Computed values

Crystal  Space group  System  Theory  Remark  Result
CuP4  -  slab cut parallel to the (010) plane, ca. 7 Å thick, outermost phosphorus exchanged for arsenic  PBEsol  -  work function 4.72 eV
Nb2TaMo5W  Cm, #8  -  r²SCAN  -  V/N 16.3 Å^3/atom
Au12AgIn3  Amm2, #38  -  WC  -  D(E) averaged from about 0.4 eV below to about 0.4 eV above EF 0.300 states/eV per atom
lithium hexachloroniobate (LiNbCl6)  R-3, #148  -  HSE06@PBE  -  calculated largest energy gap near the Fermi level 3.688 eV; calculated highest occupied to lowest unoccupied eigenvalue gap 3.688 eV
Ta3TiC4  R-3m, #166  (11-20)-oriented surface, slab thickness = 4.7 Å  r²SCAN+SOC  -  D(E) averaged from about 0.2 eV below to about 0.2 eV above EF 0.503 states/eV per atom
GaAl5PAs5  R3, #146  neutral arsenic monovacancy (site 2 of 3), supercell size: 24 atoms  r²SCAN  -  mean outward NN displacement Δr around the defect -0.228 Å; maximum displacement of a host atom from its unrelaxed position 0.547 Å
La6AsP2Te3  P-1, #2  selenium replacing phosphorus, substituted fraction x = 1/8  BEEF-vdW  -  D(E) averaged from about 0.4 eV below to about 0.4 eV above EF 0.520 states/eV per atom
KCeSe4  P4/nbm, #125  (100)-oriented surface, slab thickness = 9.4 Å  PBEsol  -  surface energy γ 0.55 J/m2
Ru2CoNi2Al3  R3m, #160  (11-20)-oriented surface, slab thickness = 4.1 Å  BLYP  -  net spin moment 0.35 μB/atom
BaCaGa6SiGe  Amm2, #38  -  PBEsol  -  D(E) averaged from about 0.4 eV below to about 0.4 eV above EF 0.273 states/eV per atom; enthalpy of mixing ΔH_mix from the Amm2 end members Ba2Ga6SiGe and Ca2Ga6SiGe 6.203 meV/atom
Zr3Fe2Cu2P4  P-3m1, #164  hafnium replacing zirconium (next to 6 Cu and 6 P), substituted fraction x = 1/9  PBEsol  -  D(E) averaged from about 0.4 eV below to about 0.4 eV above EF 0.486 states/eV per atom
AlPt13Pd2  P4/mmm, #123  widely separated impurity pair  r²SCAN  -  minimum distance between the two aluminum atoms 5.546 Å
AuPSe4  P-1, #2  -  r²SCAN+D3(BJ)  -  lattice constant a 6.006 Å; b-axis lattice constant 7.298 Å; unit-cell edge length c 8.083 Å
indium(III) antimonide (InSb)  -  slab cut parallel to the (110) plane, ca. 8 Å thick, outermost antimony exchanged for arsenic  PBEsol  -  average nearest-neighbour interatomic distance 2.764 Å; thickness t measured between outermost atomic centres 7.218 Å; distance from a substituent to the closest unsubstituted atom of the slab 2.641 Å
WCo8  I4/mmm, #139  -  PBEsol+DMFT  -  largest persistent d-electron local moment in the paramagnet 0.552 μB; largest equal-time local magnetic moment of any d shell 1.563 μB
Mg3Pt3Zn2  P6_3/mcm, #193  aluminum replacing zinc, substituted fraction x = 1/8  HSE06  -  D(E) averaged from about 0.4 eV below to about 0.4 eV above EF 0.314 states/eV per atom
In3Ga2Te5  C2/m, #12  antimony replacing indium (site 1 of 2), 16.7% Sb doping  r²SCAN  -  D(E) averaged from about 0.4 eV below to about 0.4 eV above EF 0.392 states/eV per atom
CrCoP  Pnma, #62  (001)-oriented surface, slab thickness = 13.1 Å  TM  doubtful: it includes the strain energy of another functional's geometry  surface energy γ 2.67 J/m2
tantalum disilicide (TaSi2)  P3_212, #153  copper replacing silicon, substituted fraction x = 1/18  r²SCAN+D3(BJ)  -  substitutional energy 0.97 eV
gallium(III) nitride (GaN)  -  molybdenum replacing gallium, substituted fraction x = 1/18  optB86b-vdW  doubtful: the moment doesn't fit the electron count, so bands are partly filled on this k-mesh  total magnetic moment per cell 1.518 μB; highest spin magnetic moment among all atomic sites 1.094 μB
Ba2Ag3ZnAl4  P-4m2, #115  -  rev-vdW-DF2  -  D(E) averaged from about 0.4 eV below to about 0.4 eV above EF 0.620 states/eV per atom
germanium(IV) sulfide (GeS2)  Fdd2, #43  magnesium replacing germanium (site 1 of 2), substituted fraction x = 1/12  r²SCAN  doubtful: the reference from which the result counts may be unsound  change in cell volume per atom -4.120 %
Au5Cu  P-62m, #189  (10-10)-oriented surface, slab thickness = 8.5 Å  r²SCAN  -  calculated energy gap 0.00 eV
Sc2CuSe  Cmcm  -  PBEsol  -  V/N 18.5 Å^3/atom